Simulation summary

Formula; System; Method; Remark; Result
a-SiO2 slab with 4.1 surface OH per nm²; "reaction [C4H12NSi]* + RuCpEt(CO)2 → [C4H12NSi]Ru(C5H5)Et(CO)* + CO (RuCpEt(CO)2 = dicarbonyl(cyclopentadienyl)(ethyl)ruthenium) at a full inhibitor layer of bis(dimethylamino)dimethylsilane (bound by SiMe2(NMe2)2 + H* → SiC4H12N* + C2H7N; 2.1 per nm²), 1.45 nm² cell, gas at 10 Pa"; transition-state theory on HSE06-D3(BJ)//r²SCAN+rVV10; "not checked against measurements; from a constrained structure, not a true saddle; one patch of a glass that a learned potential made; the slab has a lower form; with estimated vibrations"; log10 k_fwd (k_fwd in s⁻¹, adsorbed reactant) at 250 °C -12.9
pristine Ru(0001); "reaction Hf(NMe2)4 → Hf(NMe2)3* + NMe2* (Hf(NMe2)4 = tetrakis(dimethylamido)hafnium) at a full inhibitor layer of octylphosphonic acid (bound by OctPO3H2 → PC8H18O3* + ½ H2; 5.7 per nm²), less one molecule per cell,, 1.57 nm² cell, gas at 10 Pa"; transition-state theory on optB88-vdW//r²SCAN+rVV10; "not checked against measurements; a surface atom is drawn up, over an unknown barrier; from a constrained structure, not a true saddle; the reference layer relaxed to a lower form; with estimated vibrations"; log10 k_fwd (k_fwd in s⁻¹, adsorbed reactant) at 250 °C -72.9
pristine Cu(111); "reaction Ta(NtBu)(NMe2)3 → C10H26N4Ta* + H* (by C-H scission; Ta(NtBu)(NMe2)3 = (tert-butylimido)tris(dimethylamido)tantalum) at a full inhibitor layer of butanethiol (bound by BuSH → C4H9S* + ½ H2; 6.1 per nm²), 1.48 nm² cell, gas at 10 Pa"; transition-state theory on rev-vdW-DF2//r²SCAN+rVV10; "not checked against measurements; a surface atom is drawn up, over an unknown barrier; from a constrained structure, not a true saddle; with estimated vibrations"; log10 k_fwd (k_fwd in s⁻¹, adsorbed reactant) at 250 °C -26.1
a-HfO2 slab with 6.7 surface OH per nm²; "reaction O-[C3H9Si]* + HfCp(OMe)3 → O-Hf(C5H5)(OMe)2* + [C3H9Si]OMe (HfCp(OMe)3 = (cyclopentadienyl)trimethoxohafnium) at a full inhibitor layer of (dimethylamino)trimethylsilane (bound by SiMe3(NMe2) + H* → SiC3H9* + C2H7N; 2.5 per nm²), less one molecule per cell,, 1.19 nm² cell, gas at 10 Pa"; transition-state theory on ωB97M-V//r²SCAN+rVV10; "not checked against measurements; from a constrained structure, not a true saddle; one patch of a glass that a learned potential made; with estimated vibrations"; log10 k_fwd (k_fwd in s⁻¹, adsorbed reactant) at 250 °C 1.3
pristine W(110); "reaction [C6H5S]* + HfCl4 → Cl* + [C6H5S]HfCl3* at a full inhibitor layer of benzenethiol (bound by PhSH → C6H5S* + ½ H2; 2.0 per nm²), less one molecule per cell,, 1.48 nm² cell, gas at 10 Pa"; transition-state theory on optB88-vdW//r²SCAN+rVV10; "not checked against measurements; a higher saddle may lie on the way; with estimated vibrations"; log10 k_fwd (k_fwd in s⁻¹, adsorbed reactant) at 250 °C 5.2
amorphous Al2O3 with 7.2 OH per nm²; "reaction O-H* + HfCl4 → O-HfCl3* + HCl at a full inhibitor layer of bis(dimethylamino)dimethylsilane (bound by SiMe2(NMe2)2 + H* → SiC4H12N* + C2H7N; 1.8 per nm²), 1.11 nm² cell, gas at 10 Pa"; transition-state theory on optB88-vdW//r²SCAN+rVV10; "not checked against measurements; a lower path may exist; from a constrained structure, not a true saddle; one patch of a glass that a learned potential made; the slab has a lower form; the top may be a constrained point on the way into the layer; with estimated vibrations"; log10 k_fwd (k_fwd in s⁻¹, adsorbed reactant) at 250 °C 3.9
NH2/NH-terminated amorphous Si3N4 (4.3 NH2/nm², 4.3 NH/nm²); "reaction [C6H5O]* + Hf(NMe2)4 → NMe2* + [C6H5O]Hf(NMe2)3 (Hf(NMe2)4 = tetrakis(dimethylamido)hafnium) at a full inhibitor layer of phenol (bound by phenol → C6H5O* + H*; 1.7 per nm²), 1.16 nm² cell, gas at 10 Pa"; transition-state theory on rev-vdW-DF2//r²SCAN+rVV10; "not checked against measurements; from a constrained structure, not a true saddle; its edge-sharing tetrahedra may be unusually reactive; one patch of a glass that a learned potential made; the slab has a lower form; with estimated vibrations"; log10 k_fwd (k_fwd in s⁻¹, adsorbed reactant) at 250 °C -8.4
amorphous Ta2O5 with 4.7 OH per nm², carrying the product of O-H* + Ru(dmpd)2 → O-Ru(dmpd)* + Hdmpd; reaction Ru(dmpd)* + H2 → RuH(dmpd)* + H* (with that H on an atom that held the fragment), 1.27 nm² cell, gas at 10 Pa; transition-state theory on optB88-vdW//r²SCAN+rVV10; "not checked against measurements; a lower path may exist; an unconfirmed saddle; one patch of a glass that a learned potential made; the adsorbed and transition states count from slightly different forms of the surface; the precursor's own reaction is doubtful; the slab has a lower form; with estimated vibrations"; log10 k_fwd (k_fwd in s⁻¹, adsorbed reactant) at 250 °C 1.4
Si(100) (2×1) reconstructed surface with every dimer atom capped by one H; "reaction Hf(MeCp)2Me(OMe) → Hf(MeCp)2(OMe)* + Me* (opening one of the surface's Si-Si bonds; Hf(MeCp)2Me(OMe) = methoxo(methyl)bis(methylcyclopentadienyl)hafnium), 1.18 nm² cell, gas at 10 Pa"; transition-state theory on rev-vdW-DF2//r²SCAN+rVV10; "this method missed its lab check on sticking probabilities; from a constrained structure, not a true saddle; with estimated vibrations"; log10 k_fwd (k_fwd in s⁻¹, adsorbed reactant) at 250 °C -1.6
bare TiN(100) surface; "reaction [C3H7O]* + MoO2Cl2 → Cl* + [C3H7O]MoO2Cl at a full inhibitor layer of isopropanol (bound by iPrOH → C3H7O* + ½ H2; 5.0 per nm²), 1.78 nm² cell, gas at 10 Pa"; transition-state theory on optB88-vdW//r²SCAN+rVV10; "not checked against measurements; from a constrained structure, not a true saddle; its electronic state is in doubt; the adsorbed precursor is ionized, so this holds only at about one per cell; the products lie above the transition state; the top may be a constrained point on the way into the layer; with estimated vibrations"; log10 k_fwd (k_fwd in s⁻¹, adsorbed reactant) at 400 °C 0.7